DFT results

Formula	System	Functional	Remark	¹⁷O C_Q [MHz]
amorphous InGaZnO4 generated with a cooling rate of 3 K/ps	O atom (bonded to 1 In and 2 Ga; to 2 Ga and 1 Zn without the defect; 3.61 Å from the defect) at an O vacancy holding two H (charge +2; as one H on metal and a hydroxyl; the missing O was bonded to 1 In, 1 Ga and 2 Zn; nearest metals Ga at 1.9 Å, Zn at 2.1 Å, Zn at 2.5 Å, In at 2.6 Å and Ga at 3.5 Å)	HSE06 on r²SCAN geometries	such values missed their lab check; a learned potential made the glass; includes a lasting rearrangement of the glass	-1.00